Calculated properties

According to PET-OMAD-S (machine-learned potential), CsKGa₂S₄ (I422, tetragonal) has a shear modulus (Hill average) of 14.98 GPa, a Young's modulus (Hill average) of 38.03 GPa, a highest zone-centre vibration of the computed cell of 366.3 cm⁻¹, an energy of mixing from KGaS2 and CsGaS2 in the I4/mcm structure of 8.181 meV/atom, a Poisson's ratio (Hill average) of 0.270 and a longitudinal speed of sound in a polycrystal of 3.606 km/s. According to PET-MAD-S 1.6 (machine-learned potential), In5P2As2Sb (R3m) has a shear modulus (Hill average) of 25.07 GPa, a Young's modulus (Hill average) of 65.42 GPa, an elastic constant C11 of 93.33 GPa, an elastic constant C12 of 39.07 GPa, an elastic constant C13 of 33.31 GPa and an elastic constant C33 of 105.0 GPa. According to PET-MAD-S 1.6 (machine-learned potential), Cd₂SnGeP₄ (I4̄, tetragonal) has a shear modulus (Hill average) of 30.91 GPa, a Young's modulus (Hill average) of 80.16 GPa, an elastic constant C11 of 94.53 GPa, an elastic constant C12 of 52.60 GPa, an elastic constant C13 of 53.02 GPa and an elastic constant C33 of 86.16 GPa. According to PET-OMat-S (machine-learned potential), Ca₃SSe₂ (Immm, orthorhombic) has a shear modulus (Hill average) of 34.37 GPa, a Young's modulus (Hill average) of 83.93 GPa, a Poisson's ratio (Hill average) of 0.221, a longitudinal speed of sound in a polycrystal of 5.333 km/s, a transverse speed of sound in a polycrystal of 3.192 km/s and an elastic Debye temperature of 357.5 K. At the HSE06 hybrid DFT level, CoP₂O₆ (P3̄1m, trigonal) (remark: not the ground state) shows a shear modulus (Hill average) of 116.6 GPa, a Young's modulus (Hill average) of 293.6 GPa, an elastic constant C11 of 534.7 GPa, an elastic constant C12 of 183.6 GPa, an elastic constant C13 of 74.71 GPa and an elastic constant C33 of 256.9 GPa. At the MACE-MPA-0 (machine-learned potential) level, Hf3TiC2N2 (P4mm) shows a shear modulus (Hill average) of 179.8 GPa, a Young's modulus (Hill average) of 443.2 GPa, an elastic constant C11 of 522.2 GPa, an elastic constant C12 of 169.0 GPa, an elastic constant C13 of 145.2 GPa and an elastic constant C33 of 527.1 GPa. At the PET-OMAD-S (machine-learned potential) level, Tl2SnCd2Te4 (C2/m) shows a shear modulus (Hill average) of 13.30 GPa, a Young's modulus (Hill average) of 33.74 GPa, a Poisson's ratio (Hill average) of 0.269, a longitudinal speed of sound in a polycrystal of 2.390 km/s, a transverse speed of sound in a polycrystal of 1.344 km/s and an elastic Debye temperature of 140.8 K. At the SevenNet-0 (machine-learned potential) level, LiSr₂AuO₄ (P4/mmm, tetragonal) shows a shear modulus (Hill average) of 43.63 GPa, a Young's modulus (Hill average) of 111.6 GPa, an elastic constant C11 of 211.5 GPa, an elastic constant C12 of 53.66 GPa, an elastic constant C13 of 26.18 GPa and an elastic constant C33 of 143.1 GPa.